{"formula": "the reaction Al(Me-amd)* → Al* + Me-amd* on Al/Sc-terminated Al3Sc(111)", "case": "Me-amd: N,N'-dimethylacetamidinate", "xc": "r2SCAN+rVV10//rev-vdW-DF2", "remark": "the same calculation in rev-vdW-DF2 missed its lab check", "ETS − EIS, with the adsorbed reactant as initial state [eV]": 0.72}
{"formula": "the aqueous oxidation of the Ge-H bond of GeH(GeH3)(OH)-H (a cluster model of germanium) by HO2⁻", "case": "3 further explicit waters, etchant at 1 mol/L, multistep oxidation", "xc": "ωB97M-V/SMD//B3LYP-D4", "remark": "this method missed its lab check; no saddle was found, so a constrained structure stands in for it", "relative Gibbs energy of TS1 (Ge-O formation, 25 °C, separated reactants taken as zero) [kJ/mol]": 23.4}
{"formula": "surface reaction between MoO2F2* and AlH3* giving AlH3F* and MoO2F* on molybdenum (110)", "xc": "rev-vdW-DF2", "remark": "a much lower path may exist; DFT didn't follow the whole path; a reactant or product has no intact minimum", "dTS(Mo-F), breaking bond [Å]": 1.89, "F···Al distance in the TS geometry (bond making) [Å]": 4.46, "TS imaginary mode frequency with a frozen slab (absolute value) [cm⁻¹]": 96, "q_ads(TS), net Bader charge [e]": -2.20, "ZPE correction to the forward barrier [eV]": -0.02}
{"formula": "amorphous phase of Zr2Al2O7", "case": "one H2O molecule, lowest-energy site in one cell, centered 2.37 Å from the nearest atom of the pristine glass, shortest contact H–O 1.56 Å", "xc": "r2SCAN+rVV10", "remark": "not checked against measurements; a learned potential made the glass; for the intact gas, which may also react with the glass", "ΔE_sol (free gas → dissolved state, negative if exothermic) [eV]": -0.69, "solution-energy zero-point correction ΔE_ZPE [eV]": 0.13}
{"formula": "gaseous Ga(EtCp)Me", "case": "name: (ethylcyclopentadienyl)(methyl)gallium", "xc": "r2SCAN-D4//ωB97X-D3(BJ)", "remark": "not checked against measurements", "vertical ionization energy [eV]": 6.75, "adiabatic ionization energy [eV]": 5.31, "vertical EA [eV]": 0.68, "adiabatic electron affinity EA_ad (anion undergoes rearrangement) [eV]": 1.52, "vertical photodetachment energy of the anion in its rearranged form [eV]": 2.19}
{"formula": "InGaZnO4 (amorphous)", "case": "O atom (bonded to 2 In and 1 Zn; 3.72 Å from the defect) at an O vacancy holding two H (charge +2; as one H on metal and a hydroxyl; the missing O was bonded to 3 In; nearest metals In at 2.0 Å, In at 2.1 Å, In at 2.3 Å, Zn at 3.1 Å and In at 3.2 Å)", "xc": "DFT (r2SCAN)", "remark": "not checked against measurements; a learned potential made the glass; without the cell's charged background, about 0.2 eV higher per unit of positive charge; with the core hole its sign may differ", "initial-state O 1s binding energy relative to the average for oxygen in the defect-free film [eV]": -0.49, "initial-state chemical shift of the O 1s XPS binding energy from the same atom's defect-free value [eV]": 0.01}
{"formula": "clean W(110)", "case": "reaction Hf(NMe2)4 → Hf(NMe2)3* + NMe2* (Hf(NMe2)4 = tetrakis(dimethylamido)hafnium) at a full inhibitor layer of pyridine (bound by pyridine → C5H4N* + ½ H2; 4.7 per nm²), 10 Pa gas pressure, 1.48 nm² cell", "xc": "transition-state theory on optB88-vdW//r2SCAN+rVV10", "remark": "not checked against measurements; a higher saddle may lie on the way; an unconfirmed saddle; the inhibitors move aside, over an unknown barrier; with estimated vibrations", "common logarithm of the forward reaction rate coefficient (per second, from the adsorbed state) at 250 °C": -23.8}
{"formula": "the gas-phase ion-pair formation e⁻ + ReOF2 → ReF2⁺ + O⁻ + e⁻", "xc": "r2SCAN-D4//ωB97X-D3(BJ)", "remark": "not checked against measurements", "thermodynamic threshold energy at 0 K [eV]": 14.56}
{"formula": "the reaction Ir(MeCp)(cod)* → Ir(MeCp)* + cod* on Ir(211)", "case": "cod: 1,5-cyclooctadiene", "xc": "harmonic transition-state theory on r2SCAN+rVV10//rev-vdW-DF2", "remark": "the same calculation in rev-vdW-DF2 missed its lab check on barriers; DFT didn't follow the whole path; an earlier saddle may be higher", "log10 of the forward rate coefficient in s⁻¹ at 200 °C": 6.3, "log10 of the forward rate coefficient in s⁻¹ at 300 °C": 7.6, "log10 of the forward rate coefficient in s⁻¹ at 400 °C": 8.5, "log10 of the reverse rate constant in s⁻¹ at 300 °C, per site at unit coverages": -7.5, "log10 of the reactive sticking coefficient at 300 °C": 0.0}
{"formula": "sphalerite-type AlN with Zn and V occupying 33.3% and 16.7% of the cation sublattice, respectively", "case": "zero stress, one Al24Zn16V8N48 special quasirandom structure (SQS)", "xc": "HSE06 on r2SCAN+rVV10 geometries", "remark": "this method missed its lab check", "calculated band gap Eg (counting any defect levels) [eV]": 0.79}
{"formula": "alpha-quartz SiO2", "case": "Re(Si), total spin moment of 2 μB in the +1 charge state and 1 μB in the 0 charge state", "xc": "DFT (r2SCAN)", "generalized coordinate change ΔQ, charge states +1/0 [amu^½ Å]": 4.01, "max. atomic displacement, +1/0 [Å]": 0.43}
{"formula": "Zr", "sg": "P6_3/mmc, hexagonal", "case": "Ni(i)", "xc": "DFT (r2SCAN)", "μ(Ni) [μB]": 0.0, "defect relaxation volume [Å³]": 13.6, "d_min(Ni-Zr) [Å]": 2.39}
{"formula": "β-Si3N4(0001) with 6.0 OH and 6.0 NH per nm²", "case": "reaction Ru(tmm)(CO)3 → Ru(tmm)(CO)2* + CO (Ru(tmm)(CO)3 = tricarbonyl(trimethylenemethane)ruthenium), 1.50 nm² cell", "xc": "optB88-vdW//r2SCAN+rVV10", "remark": "not checked against measurements; the slab has a lower form", "reaction energy from the separated reactants to the adsorbed products [eV]": 0.46, "reaction energy from the separated reactants to the separated products [eV]": 0.71, "energy of desorption of the volatile product [eV]": 0.26}
{"formula": "TaN(001)–amorphous HfO2–TaN(001) junction with O added at an areal density of 4.8 nm⁻²", "case": "O atom (bonded to 1 Ta at 1.88 Å and 1 Hf at 2.04 Å with an angle of 109°; 1.8 Å into the amorphous HfO2 from the electrode's outer plane) in a stack", "xc": "DFT (r2SCAN)", "remark": "one small model of the interface; the stack has a lower, rebuilt form", "q_Bader(O) in the ground state [e]": -1.22, "core-hole-induced increase in on-site electron occupation for bands within about 1 eV of EF": -0.02}
{"formula": "product complex of the gas-phase protolysis IrF6 + HN(CH3)2 → Ir(N(CH3)2)F5 + HF", "case": "total spin 3/2", "xc": "PBE0-D3(BJ)//ωB97X-D3(BJ)", "remark": "not checked against measurements; strong spin-orbit coupling is left out", "ΔH_298 with respect to the isolated reactants [kJ/mol]": -184.5}
{"formula": "Cu(111) surface carrying 6.1 adsorbed hydrogen atoms per nm², with no termination before adsorption", "case": "0.66 nm² surface cell", "xc": "r2SCAN+rVV10", "remark": "from a provisional projection", "mean ICOHP per H–Cu bond for H adsorbed in an fcc hollow and coordinated to 3 Cu [eV]": -1.32, "ICOBI_avg(H–Cu) for fcc-hollow H adatoms each bound to 3 Cu": 0.17}